Calculated properties

| Formula | Case | Functional | Remark | Result |
|---|---|---|---|---|
| non-crystalline SiO2 with 4.1 surface OH groups per square nanometer | reaction [C5H9O2]* + Ru(EtCp)2 → EtCp* + [C5H9O2]Ru(EtCp) (Ru(EtCp)2 = bis(ethylcyclopentadienyl)ruthenium) at a full inhibitor layer of pivalic acid (bound by tBuCOOH + OH* → C5H9O2* + H2O; 2.8 per nm²), supercell area 1.45 nm², p_gas = 10 Pa | transition-state theory on r2SCAN+rVV10 | not checked against measurements; from a constrained structure, not a true saddle; one patch of a glass that a learned potential made; the final products' energy is unknown; the slab has a lower form; with estimated vibrations | log10 of the net rate per site in s⁻¹, ignoring competing reactions (150 °C) -53.2; log10 of the net rate per site in s⁻¹, ignoring competing reactions (250 °C) -43.6; log10 of the net rate per site in s⁻¹, ignoring competing reactions (350 °C) -37.1 |
| amorphous Al2O3 with 7.2 OH per nm² | reaction SiH4 → SiH3* + H*, 1.11 nm² cell, gas at 10 Pa | transition-state theory on optB88-vdW//r2SCAN+rVV10 | r2SCAN+rVV10 missed its lab check on sticking probabilities; includes a surface proton's move; one patch of a glass that a learned potential made; the product can fall back, so it assumes a further step that takes 1 s; the slab has a lower form; with estimated vibrations | log10 of the net rate per site in s⁻¹, ignoring competing reactions (150 °C) -17.1; log10 of the net rate per site in s⁻¹, ignoring competing reactions (250 °C) -16.5; log10 of the net rate per site in s⁻¹, ignoring competing reactions (350 °C) -16.1; log10 of the net rate per site in s⁻¹, ignoring competing reactions (450 °C) -15.8 |